ordered TiSe₁.₅S₀.₅, sheet, +1.5% in-plane biaxial strain
functional: PBE+rVV10L
ionization potential: 6.3 eV

CdPbAs₂ in P4̄m2, No. 115, 2 GPa
functional: DFT-PBE
volume: 30 Å³ per atom